When Co3 Mn1 Ti2 in Cmmm is calculated with DFT-r2SCAN, the orbital-resolved DOS at E_F for Ti 3d (eV⁻¹ per Ti atom) is 0.40, the orbital-resolved DOS at E_F for Mn 3d (eV⁻¹ per Mn atom) is 0.14 and the orbital-resolved DOS at E_F for Co 3d (eV⁻¹ per Co atom) is 0.12.
We ran r²SCAN + spin-orbit coupling on C1 F1 La1 N2 in P2_1/m and found that its valence-band spin-splitting energy is 0.00 meV, its VB spin-splitting coefficient α is 0.00 eV Å, its spin-orbit-induced spin splitting in the conduction band is 0.00 meV and its spin-splitting strength α in the conduction band is 0.00 eV Å.